Calculated properties

| Compound | Symmetry | System | Functional | Result |
|---|---|---|---|---|
| Nb3Mo3SnSi | R3 | - | DFT (r2SCAN) | net magnetic moment 0.00 μB per atom |
| Cd32Be7AuTe40 | I-4 | - | r2SCAN+rVV10 | formation energy -0.47 eV per atom |
| AgZn2GaS4 | I-42m | neutral Zn vacancy, zinc chemical potential at its upper limit | DFT (r2SCAN) | formation energy 4.01 eV |
| Ti2NF2 | P-3m1 | - | DFT (r2SCAN) | density 4.36 g/cm³; cohesive energy 5.90 eV/atom; states at Fermi level 0.261 per eV per atom |
| Th2Zn17 | R-3m | - | DFT (r2SCAN) | bulk modulus 102 GPa |
| Ti3NbAl2 | P-3m1 | (01-12) surface | DFT (r2SCAN) | work function 3.97 eV |
| Hf2InN | P63/mmc | single silicon impurity atom | DFT (r2SCAN) | heat of solution of Si on N's site 0.36 eV; heat of solution of Si on N's site at saturation 2.09 eV; change of volume by one atom of Si on N's site 17.1 Å³ |
| YHf2N3 | P-3m1 | - | r2SCAN, at 300 K with vibrations | volume at 300 K with vibrations by r2SCAN 12.54 Å³ per atom |
| Cu8Pt(BC4N4)7(CN)4 | P-42m | - | DFT (r2SCAN) | density 2.11 g/cm³; energy above competing phases 501 meV/atom; cohesive energy 5.72 eV/atom; states at Fermi level 0.25 per eV per atom |
| ZnInAsSe | R3m | - | hybrid DFT (HSE06) | theoretical band gap 1.02 eV |
| Nb5S8 | P63/mmc | - | DFT (r2SCAN) | density 4.89 g/cm³; energy above competing phases -7 meV/atom; cohesive energy 5.62 eV/atom; states at Fermi level 0.32 per eV per atom |
| TaNi2Te2 | Pnma | scheme: MBD-FI, parts: layers | HSE06 without dispersion (on r2SCAN+rVV10's structures) | exfoliation energy in HSE06 without a dispersion term -1.1 meV/Å² |